compound & system & method & remark & result \\
\hline
gas-phase dissociative attachment (e + BH$_{2}$(NCO) → NCO⁻ + BH$_{2}$) & - & r2SCAN-D4//ωB97X-D3(BJ) & not checked against measurements & thermodynamic threshold (T = 0 K) 2.38 eV \\
bilayer of MoSSe (S-Mo-Se from the bottom) in AbA CaC stacking & stacking notation starts at the bottom, capitals mark anions & LDA & not checked against measurements & valence band edge referenced to the upper vacuum level -4.701 eV; E$_{CBM}$ − E$_{vac}$ (top side) -3.845 eV \\